DFT results

When As1 Cd4 Cl2 Sb1 [I-4, No. 82] is calculated with r2SCAN (remark: without LO-TO splitting), the highest optical phonon frequency at Γ is 231 1/cm. We ran SCAN on W$_6$IrNi [Pm-3] and found that its E$_{form}$ is 0.03 eV per atom.